First-principles data

At the TASK level, an Al vacancy near the interface of Si3N4 on the polar faces of Al0.25Ga0.75N (5.8 Å into the Al0.25Ga0.75N from interface 1, the metal face, (0001), of Al0.25Ga0.75N against Si3N4, at a site bonded to 4 N) (remark: one site in one model; one charge is only metastable; the defect moves or rebonds away from this site; the same calculation in HSE06 missed its lab check) shows a (+4/+3) charge transition level above the VBM of Al0.25Ga0.75N of -0.04 eV.

At the r²SCAN level, H_i near the SiO2/Al0.25Ga0.75N interface, both polar faces of Al0.25Ga0.75N (0.0 Å into the amorphous SiO2 from interface 2, the N face, (000-1), of Al0.25Ga0.75N against SiO2, bonded to 1 O at charge +1, bonded to 1 N at charge -1) (remark: one site in one model; a metastable level in HSE06; the H stays a proton, with its electrons on the stack's own atoms; its depth differs with its charge; the same calculation in HSE06 missed its lab check) shows a (+1/0) charge transition level above the VBM of Al0.25Ga0.75N of 2.50 eV.

According to TASK, an O interstitial near the Al2O3/Al0.25Ga0.75N(0001) interface (0.9 Å into the amorphous Al2O3 from interface 1, the Ga face, (0001), of Al0.25Ga0.75N against Al2O3, bonded to 3 Al at charge +1, bonded to 3 Al at charge -2) (remark: one site in one model; a metastable level in HSE06; the same calculation in HSE06 missed its lab check) has a (-1/-2) charge transition level above the VBM of Al0.25Ga0.75N of 1.06 eV.